Computed values

compound, space group, system, functional, remark, result
MnFePt2, "I-4m2, No. 119", uniaxial [001] strain of -0.5%, r2SCAN+rVV10, -, net spin moment 0.15 μB per atom
gamma-WO3, -, -1.6% equibiaxial strain in (001), DFT (PBEsol), doubtful, direction-averaged hole mass m_h (harmonic mean) 1.768 m₀